With HSE06 hybrid DFT, we obtain for Cd incorporated on the Al sublattice (Cd_Al) in 2H-aluminium nitride (energetically preferred configuration in each charge state) (remark: not checked against measurements) a transition level above valence band (0/-1) of 1.00 eV, a pressure coefficient of the transition level's height above the valence band (0/-1) of 3 meV/GPa and a pressure coefficient of the transition level's depth below the conduction band (0/-1) of 41 meV/GPa.

Calculations on Ir incorporated on the Si sublattice (Ir_Si) in zinc blende GeSi (space group No. 216) with HSE06 hybrid DFT (remark: spin-orbit coupling matters here, and is left out; less sure for a partly filled d or f shell) yield a transition level above valence band (+1/0) of 0.42 eV, a transition level below conduction band (+1/0) of 0.67 eV, a transition level above valence band (0/-1) of 0.82 eV and a transition level below conduction band (0/-1) of 0.27 eV.

Calculations on F in an interstitial position (Fᵢ) in triclinic Ge₄Se₃S (space group No. 2) (ordered alloy) with HSE06 hybrid DFT (remark: a lower state may be missing; this method missed its lab check) yield a transition level above valence band (+1/-1) of 0.93 eV and a transition level below conduction band (+1/-1) of 0.54 eV.

Calculations on Re incorporated on the Ga sublattice (Re_Ga) in wurtzite gallium mononitride (space group No. 186) (energetically preferred configuration in each charge state) with HSEsol (remark: not checked against measurements) yield a transition level above valence band (+2/+1) of 1.96 eV, a pressure coefficient of the transition level's height above the valence band (+2/+1) of -8 meV/GPa and a pressure coefficient of the transition level's depth below the conduction band (+2/+1) of 45 meV/GPa.

With DD-RSH-CAM, we obtain for As in an interstitial position (Asᵢ) in rhombohedral yttrium oxide fluoride (space group No. 166) (remark: a lower state may be missing; the host's gap may be too wide; this method missed its lab check) a transition level above valence band (+1/-1) of 4.88 eV and a transition level below conduction band (+1/-1) of 3.65 eV.

Calculations on N incorporated on the O sublattice (N_O) in beta-gallium sesquioxide (space group No. 12) (energetically preferred configuration in each charge state) with HSE06 hybrid DFT (remark: not checked against measurements) yield a transition level above valence band (+1/0) of 1.63 eV, a pressure coefficient of the transition level's height above the valence band (+1/0) of -8 meV/GPa and a pressure coefficient of the transition level's depth below the conduction band (+1/0) of 54 meV/GPa.

Calculations on CH_S substitutional complex in monolayer 1T-HfS₂ without substrate with HSE06 hybrid DFT (remark: the defect holds the carrier little better than the perfect sheet does; the carrier is lower when delocalised; such values missed their lab check) yield a transition level above valence band (+2/+1) of -0.62 eV, a transition level below conduction band (+2/+1) of 2.80 eV and a transition level relative to the vacuum level (+2/+1) of -7.67 eV.

With DD-RSH-CAM, we obtain for Rh incorporated on the Ta sublattice (Rh_Ta) in B-ditantalum pentoxide (remark: less sure for a partly filled d or f shell) a transition level above valence band (-2/-3) of 4.70 eV and a transition level below conduction band (-2/-3) of 0.96 eV.

With HSE06 hybrid DFT, we obtain for N on O's site in InGaZnO4 (space group P2/m) (with its cations ordered, on the O site with 2 Ga + 2 Zn neighbours at a mean 1.99 Å, net spin 2 μB at charge +1 and 1 μB at charge 0, in a metastable form at charge 0) (remark: one charge is never the lowest (negative U)) a transition level above valence band (+1/0) of 0.79 eV and a transition level below conduction band (+1/0) of 2.23 eV.

Calculations on Ru incorporated on the Sr sublattice (Ru_Sr) in cubic strontium titanium trioxide (space group No. 221) with HSE06 hybrid DFT (remark: less sure for a partly filled d or f shell; a charge may not be stable; the host's gap is unsure) yield a transition level above valence band (0/-1) of 3.12 eV, a transition level below conduction band (0/-1) of 0.21 eV, a transition level above valence band (-1/-2) of 3.29 eV and a transition level below conduction band (-1/-2) of 0.04 eV.

Calculations on Sn on Cd's site in wurtzite CdS (space group P63mc) with G0W0 from r2SCAN + r2SCAN+rVV10 relaxation energies (remark: a charge may not be stable; not converged with the cell's size; not checked against measurements) yield a transition level above valence band (+2/+1) of 1.57 eV and a transition level above valence band (+1/0) of 1.69 eV.

With G0W0 from r2SCAN + r2SCAN relaxation energies, we obtain for Pd in an interstitial position (Pdᵢ) in monoclinic hafnium(IV) oxide (remark: a lower state may be missing; less sure for a partly filled d or f shell; the host's gap may be too narrow; not converged with the cell's size; not checked against measurements) a transition level above valence band (0/-2) of 5.16 eV.

Calculations on C in an interstitial position (Cᵢ) in β-trisilicon tetranitride (energetically preferred configuration in each charge state) with r2SCAN meta-GGA (remark: not checked against measurements) yield a transition level above valence band (-1/-2) of 2.95 eV, a pressure coefficient of the transition level's height above the valence band (-1/-2) of 20 meV/GPa and a pressure coefficient of the transition level's depth below the conduction band (-1/-2) of -5 meV/GPa.

With r2SCAN+rVV10, we obtain for Al on B's site beside a vacancy of N in free-standing monolayer h-BN (remark: such values missed their lab check) a transition level above valence band (+1/0) of 1.17 eV, a transition level relative to the vacuum level (+1/0) of -4.87 eV, a transition level above valence band (0/-1) of 3.85 eV and a transition level relative to the vacuum level (0/-1) of -2.19 eV.

Calculations on O adatom on free-standing monolayer BiOCl with HSE06 hybrid DFT (remark: the same atoms are lower as another defect; a charge between them is left out, and may be lower; such values missed their lab check) yield a transition level above valence band (+2/0) of 0.97 eV, a transition level below conduction band (+2/0) of 2.80 eV and a transition level relative to the vacuum level (+2/0) of -7.21 eV.

With HISS, we obtain for Br incorporated on the O sublattice (Br_O) in α-aluminum(III) oxide (μ_tot(q = +3) = 2 μB, μ_tot(q = +2) = 1 μB) (remark: one charge is never the lowest (negative U); the spin is unsure; this method missed its lab check) a transition level above valence band (+3/+2) of 1.15 eV and a transition level below conduction band (+3/+2) of 8.30 eV.

With DD-RSH-CAM, we obtain for Al on Hf's site in HfSiO4 (space group I41/amd) (remark: this method missed its lab check) a transition level above valence band (+1/-1) of 2.13 eV and a transition level below conduction band (+1/-1) of 6.73 eV.

Calculations on a Ga–vacancy defect pair (Ga_Hf–Vac_O) in monoclinic hafnium zirconate (space group No. 7) (alloy with ordered site occupancies, energetically preferred defect structure taken separately for each charge) with HSE06 hybrid DFT (remark: not checked against measurements) yield a transition level above valence band (+2/+1) of 0.52 eV, a pressure coefficient of the transition level's height above the valence band (+2/+1) of -4 meV/GPa and a pressure coefficient of the transition level's depth below the conduction band (+2/+1) of 15 meV/GPa.

Calculations on a Sn–Si defect pair (Sn_Si–Siᵢ) in diamond cubic elemental silicon (space group No. 227) (spin magnetic moments of 1 and 0 μB in charge states +1 and 0, respectively, metastable in charge state +1) with r2SCAN meta-GGA (remark: one charge is never the lowest (negative U); it has rearranged away from the named sites; the pair isn't bound at some charges; this method missed its lab check) yield a transition level above valence band (+1/0) of 0.58 eV and a transition level below conduction band (+1/0) of 0.19 eV.

With DD-RSH-CAM, we obtain for interstitial W in zinc-blende GaAs (space group F-43m) (remark: a lower state may be missing; spin-orbit coupling matters here, and is left out; less sure for a partly filled d or f shell; a charge may not be stable; this method missed its lab check) a transition level above valence band (+3/+2) of 0.07 eV and a transition level below conduction band (+3/+2) of 1.50 eV.

With HSE06 hybrid DFT, we obtain for W in an interstitial position (Wᵢ) in monoclinic tetraboron carbide (space group No. 8) (remark: a lower state may be missing; spin-orbit coupling matters here, and is left out; less sure for a partly filled d or f shell; the host's gap may be too narrow; this method missed its lab check) a transition level above valence band (0/-1) of 2.64 eV, a transition level below conduction band (0/-1) of 1.16 eV, a transition level above valence band (-1/-2) of 3.13 eV and a transition level below conduction band (-1/-2) of 0.66 eV.

With HISS, we obtain for a P–H defect pair (P_Si–Hᵢ) in 4H-carborundum (at the h site of Si, total magnetic moment 1 μ_B for q = +1 and 0 μ_B for q = 0, metastable configuration for q = 0) (remark: one charge is never the lowest (negative U); this method missed its lab check) a transition level above valence band (+1/0) of 1.71 eV and a transition level below conduction band (+1/0) of 1.97 eV.

Calculations on Zn incorporated on the Te sublattice (Zn_Te) in paratellurite (tellurium(IV) oxide) with r2SCAN with HSE06 band edges (remark: the host's gap may be too narrow; the carriers probably lie mostly on the host's atoms) yield a transition level above valence band (0/-2) of 1.15 eV and a transition level below conduction band (0/-2) of 3.01 eV.

Calculations on Se-substitutional Ti in freestanding ML 2H-WSe₂ with r2SCAN+rVV10 + spin-orbit coupling (remark: such values missed their lab check) yield a transition level above valence band (+1/0) of -0.17 eV, a transition level below conduction band (+1/0) of 1.58 eV, a transition level relative to the vacuum level (+1/0) of -5.25 eV, a transition level above valence band (0/-1) of 1.62 eV, a transition level below conduction band (0/-1) of -0.20 eV and a transition level relative to the vacuum level (0/-1) of -3.47 eV.